Y4P3Se (I4/mmm) was studied in r2SCAN meta-GGA, where its lattice constant a equals 5.695 Å and its c equals 11.40 Å. A Sb-on-Si substitution (Sb<sub>Si</sub>) in S1 Si1 Zr1 (P4/nmm, No. 129) (1 in 8) was studied in r2SCAN meta-GGA, where its lattice constant a equals 3.601 Å, its c equals 8.104 Å, its ⟨d<sub>NN</sub>⟩ (dopant site, 8-fold coordination) equals 2.775 Å and its per-atom volume change ΔV/V<sub>0</sub> equals 2.429 %.